With r²SCAN-D4//ωB97X-D3(BJ), we obtain for gaseous Ru(NH2) (name: amidoruthenium) (remark: not checked against measurements; a ground state's spin is unsure) an electron affinity E(optimized neutral) − E(optimized anion) of 0.83 eV and a negative-ion vertical detachment energy of 0.85 eV.
With RPBE//rev-vdW-DF2, we obtain for the reaction Ir(acac)2* → Ir(acac)* + acac* on Si-terminated IrSi(011) (axes b < a < c) (acac: acetylacetonate) an Ea from the adsorbed reactant of 0.36 eV.
With LAK on r²SCAN geometries, we obtain for a Ga atom (neighbours O at 1.84, 1.95, 1.96 and 1.98 Å; H at 1.76 Å; nearest metal In at 2.95 Å; 1.76 Å from the defect) at an O vacancy holding one H (charge +1; as H on metal; the missing O was bonded to 1 In and 2 Ga; nearest metals Ga at 2.1 Å, In at 2.3 Å, Ga at 2.7 Å, Ga at 3.3 Å and In at 3.5 Å) in a-InGaO (In:Ga = 3:1) (remark: such values missed their lab check; a learned potential made the glass) a ⁷¹Ga QCC (C_Q) of 10.8 MHz and an asymmetry ηQ of the quadrupole coupling tensor of 0.36.
With r2SCAN meta-GGA, we obtain for nitrogen at a substitutional site paired with tin at a substitutional site in Si (charge 0, C3v symmetry, local vibrational mode: the only one, 2-fold degenerate) a harmonic wavenumber ν̃ of 610 cm⁻¹, an ω_harm (64-site cell, 1 k-point) of 587 cm⁻¹ and a harmonic LVM frequency (defect nitrogen as ¹⁵N instead of ¹⁴N) of 594 cm⁻¹.
With LAK on r²SCAN geometries, we obtain for an In atom (bonded to 6 O; 3.52 Å from the defect) at interstitial H (charge -1; as H on metal; nearest metals Ga at 1.7 Å, Zn at 1.7 Å, Zn at 2.8 Å, Ga at 3.1 Å and Zn at 3.2 Å) in a-InGaZnO4 (remark: such values missed their lab check, which had only other elements; a learned potential made the glass; usually not the lowest form at this charge) a C_Q(¹¹⁵In) of -208 MHz.
With HSE06 hybrid DFT, we obtain for interstitial Fe in alpha-quartz SiO2 (P3221) (net spin 3 μB at charge +1 and 4 μB at charge 0, in a metastable form at charge +1) (remark: such energies were too low in their lab check) an E_opt (vertical), electron photoionization to the conduction band from charge 0 of 5.17 eV and a vertical emission energy for radiative capture of a hole by the defect in charge state 0 of 2.66 eV.
Calculations on the splitting of the Si–Si linkage in SiH2(SiH3)-SiH3 (a molecular model of silicon) by the combined action of two HF in water (direct mechanism with no adduct intermediate, 3 additional explicit waters, preformed etchant complex at 1 mol/L) with PBE0-D3(BJ)/SMD//B3LYP-D4 (remark: this method missed its lab check) yield a Gibbs energy change ΔG for forming the prereaction complex from the separated reactants at 25 °C of 29.1 kJ mol⁻¹, a free-energy barrier from the separated reactants for Si–F bond formation and Si–Si bond cleavage with 5 hydrogen transfers at 25 °C of 126.0 kJ mol⁻¹ and a G_rel of the product complex (25 °C, reference: infinitely separated reactants) of -22.5 kJ mol⁻¹.
With harmonic transition-state theory on RPBE//rev-vdW-DF2, we obtain for the formation of Mo* and I* from MoI* on the Mo(110) surface with Si preadsorbed at an areal density of 14.3 nm⁻² (A = 1.12 nm²) (remark: the surface itself rearranges; the layer rearranges into a higher form than its reference, and a lower one may exist) a log10 of the site-normalized backward rate constant in s⁻¹ at unit coverages, 300 °C of 13.1.